Simulation summary

| Crystal | Symmetry | System | Method | Remark | Frequency of the lowest Γ-point optical mode (negative values denote imaginary frequencies) [cm^-1] |
|---|---|---|---|---|---|
| stannite Cu2HgSiTe4 | I-42m | +1.6% uniaxial strain along [100] | DFT (LDA) | doubtful: differences from other cells or methods may come from unequal k-meshes, smearings or other settings | 37.92 |
| HgIn₄Sb₄S | R3m | -1% uniaxial strain along [1-100] | DFT (r2SCAN) | - | 11.61 |
| Sr₂SnI₆ | C2/m | +3% biaxial strain in the (001) plane | HSE06+D3(BJ) | - | 16.39 |
| RuNiMgGa | F4̄3m | on the lattice of RuNiZnGa | PET-OMat-S (machine-learned potential) | - | 194.2 |
| CdLaAg₂ | R3̄m | - | DFT-PBEsol | - | 49.87 |
| W | Pm-3n | -1.2% biaxial strain in the (110) plane | EAM (force field) | - | 77.75 |
| CdB2O4 | Cccm | - | hybrid DFT (HSE06) | - | 36.33 |
| Ag₂Rh₅ | I4/mmm | +3% uniaxial strain along [001], other dimensions held | PET-OMat-S (machine-learned potential) | - | 54.66 |